With DFT (PBEsol), we obtain for intermetallic Co4Pd3Ni3 [P3m1] (uniaxial strain ∥ [11-20]: +2%, transverse dimensions constant) a magnetization M of 1.00 Bohr magnetons per atom.